Calculated properties

ordered Ga0.75Al0.25N (Pmn21), temperature: 300, grain: 50; HSE06; lattice thermal conductivity in its best direction at 300 K by the Boltzmann equation in HSE06 138.61 W/(m K); mean lattice thermal conductivity with one isotope of each element at 300 K by the Boltzmann equation in HSE06 145.60 W/(m K); share of the heat-carrying phonons' scattering that is by four-phonon collisions at 300 K by the Boltzmann equation in HSE06 2.8 %; free path beyond which half of the heat is carried at 300 K by the Boltzmann equation in HSE06 677.6 nm; lattice thermal conductivity along a at 300 K by the Boltzmann equation in HSE06 135.30 W/(m K); lattice thermal conductivity along b at 300 K by the Boltzmann equation in HSE06 133.32 W/(m K)
Li3Ni5O10 (P-1), temperature: 300; HSE06 (remark: without scattering by spins, k-mesh untested); lattice thermal conductivity in its best direction at 300 K by the Boltzmann equation in HSE06 12.20 W/(m K); mean lattice thermal conductivity with one isotope of each element at 300 K by the Boltzmann equation in HSE06 7.73 W/(m K); lattice thermal conductivity along a at 300 K by the Boltzmann equation in HSE06 10.93 W/(m K); lattice thermal conductivity along b at 300 K by the Boltzmann equation in HSE06 3.91 W/(m K); lattice thermal conductivity along c at 300 K by the Boltzmann equation in HSE06 5.34 W/(m K)
Sc2SO6 (P212121), temperature: 300; HSE06; lattice thermal conductivity in its best direction at 300 K by the Boltzmann equation in HSE06 4.81 W/(m K); mean lattice thermal conductivity with one isotope of each element at 300 K by the Boltzmann equation in HSE06 4.60 W/(m K); share of the heat-carrying phonons' scattering that is by four-phonon collisions at 300 K by the Boltzmann equation in HSE06 4.0 %; free path beyond which half of the heat is carried at 300 K by the Boltzmann equation in HSE06 23.7 nm; lattice thermal conductivity along a at 300 K by the Boltzmann equation in HSE06 4.70 W/(m K); lattice thermal conductivity along b at 300 K by the Boltzmann equation in HSE06 4.25 W/(m K)
Sr2Ge3O8 (P63mc); HSE06; lattice thermal conductivity in its best direction at 300 K by the Boltzmann equation in HSE06 3.70 W/(m K)